formula; symmetry; system; functional; electronic density of states near the Fermi level (within about 0.2 eV) [states/eV per atom]
Sr4Mg3; I4/mmm; (110)-oriented surface, 8.6 Å film; LDA; 0.855
Ta3Mo; Immm; (010)-oriented surface, 9.2 Å film; TASK; 0.896